Calculated properties

Rb₂MgCdF₆ (Fm3̄m, no. 225), -1% isotropic strain within the (001) plane by HSE06 -> cell volume per atom 15.2 Å^3/atom